Calculated properties

At the GFN1-xTB (tight binding) level, Pt2TiS2Se4 [P3m1, No. 156] (-1.5% (0001) biaxial strain, out-of-plane dimension fixed) (remark: doubtful: it relaxed to a cell whose proportions differ from the given one's by over 8%) shows a calculated bandgap of 0.0 eV.
According to HSE06, ordered AlP0.4As0.6 [I-4m2, No. 119] (at a pressure of 1.5 GPa) has a calculated bandgap of 2.1 eV.
According to HSE06, chalcopyrite SnMgP2 has a calculated bandgap of 2.1 eV.
According to r²SCAN, CdHe2TiF6 [Fm-3m] has a calculated bandgap of 5.4 eV.
At the HSEsol level, EuLaPo2 [P4/mmm, No. 123] ([001], [100] shear strain component = +2.25%) shows a calculated bandgap of 0.0 eV.
Experimentally, GaN (F-43m) has a band gap of 3.28 eV (zinc blende, direct). At the HSE06 level, zinc-blende gallium mononitride shows a calculated bandgap of 3.0 eV.
According to AM05, CsRbAuAs [Ama2] has a calculated bandgap of 1.1 eV.
According to HSE06, WRu3Si4 (tungsten ruthenium silicide) [R3, No. 146] ([11-20], [1-100] shear strain component = +0.75%) has a calculated bandgap of 0.0 eV.
At the HSE06 level, ordered CaAuAs0.25P0.75 [Imm2, No. 44] shows a calculated bandgap of 0.0 eV.
At the rVV10 level, Zr2CN [I4_1/amd, No. 141] shows a calculated bandgap of 0.0 eV.
According to HSE06, ordered MgBiS2Br0.5Cl0.5 [Cm, No. 8] has a calculated bandgap of 3.0 eV.
According to AM05, intermetallic Co2AgAl [P3m1, No. 156] (uniaxial ε_[1-100] = +2%, ε⊥ = 0) has a calculated bandgap of 0.0 eV.
According to PBEsol, thortveitite-type scandium digermanate [C2/m, No. 12] (+3% biaxial strain parallel to (100)) has a calculated bandgap of 3.9 eV.
According to HSE06, YAl3N4 [I-42m] has a calculated bandgap of 3.7 eV.
At the HSEsol level, NaBC [P6_3/mmc, No. 194] shows a calculated bandgap of 1.6 eV.
At the HSE06 level, ordered In0.25Al0.75P0.25As0.75 [Pmm2, No. 25] ([010] axis strained uniaxially by -2%) shows a calculated bandgap of 1.8 eV.
According to PBEsol, ordered In0.25Ga0.5Al0.25P [P-4m2, No. 115] (+1% biaxial strain parallel to (001)) has a calculated bandgap of 1.3 eV.
At the SCAN level, intermetallic Pd2Co3In3 [P-62m, No. 189] shows a calculated bandgap of 0.0 eV.
According to HSE06, CsCaScF6 [P-6] has a calculated bandgap of 8.2 eV.
According to WC, intermetallic NbPtAl2 [P4/mmm, No. 123] ([001] axis strained uniaxially by +0.75%) has a calculated bandgap of 0.0 eV.
At the PBEsol+DMFT level, intermetallic Nb6IrAl [Pm-3, No. 200] shows a calculated bandgap of 0.0 eV.
According to HSE06, carbon dioxide (CO2) [C2, No. 5] has a calculated bandgap of 10.0 eV.
At the r²SCAN level, Zn4PbS2Se3 [R3m, No. 160] shows a calculated bandgap of 0.8 eV.
According to HSE06, tricalcium dibismuthide (Ca3Bi2) [P-3m1, No. 164] has a calculated bandgap of 0.8 eV.